First-principles data

LaAc2BiThO4Te [P4/nmm]
functional: HSE06
net magnetic moment μ: 0.00 μ_B/atom

ZnHg₄As₂Br₄ [No. 82]
functional: r2SCAN+rVV10
net magnetic moment μ: 0.00 μ_B/atom